Ga4S3Te3 in Immm, at 4 GPa by r2SCAN -> lattice constant a 3.719 Å, lattice constant b 5.583 Å, lattice constant c 20.19 Å, density 6.006 g/cm³, mean distance to the nearest neighbour 2.590 Å, shortest distance from S to its first shell of neighbours 2.399 Å
rhombohedral Co2InAsO6 in R3 by PBE+U -> lattice constant a 5.225 Å, lattice constant c 13.86 Å
orthorhombic Ta2WMoC4 in Amm2, biaxial ε∥ = +3%, (010) plane by r2SCAN -> lattice constant a 3.061 Å, lattice constant b 5.647 Å, lattice constant c 10.62 Å, density 12.47 g/cm³, mean distance to the nearest neighbour 2.226 Å, shortest distance from C to its first shell of neighbours 2.215 Å
orthorhombic HfTi2V2N5 in Immm by PBEsol -> lattice constant a 2.985 Å, lattice constant b 4.233 Å, lattice constant c 14.97 Å, density 7.834 g/cm³, mean distance to the nearest neighbour 2.074 Å, shortest distance from N to its first shell of neighbours 2.047 Å
CsSnIBr2 in P4/mmm, -1% uniaxial strain along [110] by r2SCAN -> lattice constant a 5.834 Å, lattice constant c 6.262 Å, density 4.195 g/cm³, mean distance to the nearest neighbour 3.195 Å, shortest distance from Sn to its first shell of neighbours 2.917 Å, longest distance from Sn to its first shell of neighbours 3.131 Å
Ta4S3Se5 in Pm by PBE+D3(BJ) -> lattice constant a 5.851 Å, lattice constant b 3.376 Å, lattice constant c 12.52 Å, density 8.155 g/cm³, mean distance to the nearest neighbour 2.516 Å, β of the conventional cell 90.51 °
monoclinic Ag3CuNi2Sn2 in Pm, biaxial ε∥ = +1%, (001) plane by PBEsol -> lattice constant a 6.733 Å, lattice constant b 4.299 Å, lattice constant c 8.629 Å, density 9.867 g/cm³, mean distance to the nearest neighbour 2.632 Å, shortest distance from Ni to its first shell of neighbours 2.537 Å
Hf5Zr2N7 in C2/m, at 9 GPa by PBE -> lattice constant a 13.89 Å, lattice constant b 3.178 Å, lattice constant c 7.818 Å, density 12.17 g/cm³, mean distance to the nearest neighbour 2.233 Å, shortest distance from Hf to its first shell of neighbours 2.212 Å